With r²SCAN on r²SCAN+rVV10 geometries, we obtain for the adsorbed product of the step O-HfCl3* + iPrOH → O-HfCl2(OiPr)* + HCl (earlier: HfCl4 binds at O-H and loses Cl as HCl) on α-cristobalite SiO2(101) slab with single (Q3) silanols at a coverage of 4.9 nm⁻² (surface coverage 0.61 nm⁻²) (remark: the product may have lower forms) a change in the vacuum energy level from the adsorbate-free to the adsorbate-covered surface of -0.04 eV.